At the r2SCAN meta-GGA level, interstitial H near the interface of Al2O3 on As-terminated In0.5Ga0.5As(001) (1.3 Å into the In0.5Ga0.5As from interface 2, the lower As-terminated (001) face of In0.5Ga0.5As against Al2O3, bonded to 1 As at charge +1, bonded to 1 As at charge -1) (remark: one site in one model; one charge is only metastable; not converged with the cell's size; a charge may be bound only by the small cell; the same calculation in HSE06 missed its lab check) shows a (0/-1) charge transition level above the VBM of In₀.₅Ga₀.₅As of 0.41 eV.